Calculated properties

K3NbO2S2 in No. 42, (110) surface, 10.3-Å-thick slab
functional: DFT-r2SCAN
VBM depth below vacuum: 5.57 eV

K3Na2I5 in No. 71, (010) surface, 13.7-Å-thick slab
functional: DFT-HSE06
VBM depth below vacuum: 6.40 eV

CsAuTe in No. 51, (001) surface, 14.5-Å-thick slab
functional: PBEsol+D3(BJ)
VBM depth below vacuum: 3.03 eV

Zr2NiS4 in No. 8, (010) surface, 7.3-Å-thick slab
functional: SG4
VBM depth below vacuum: 4.62 eV

ZnAl4As4Se in No. 160, (11-20) surface, 8.0-Å-thick slab
functional: DFT-PBEsol
VBM depth below vacuum: 5.42 eV

RaGa2Br6, neutral Ra vacancy in a sheet, 36-atom cell
functional: DFT-PBEsol
VBM depth below vacuum: 6.28 eV

CuAsSe2 in No. 33, (100) surface, 7.6-Å-thick slab
functional: DFT-PBEsol
VBM depth below vacuum: 4.88 eV

WSTe in No. 44, atomically thin sheet, 2-layer
functional: TASK
VBM depth below vacuum: 4.74 eV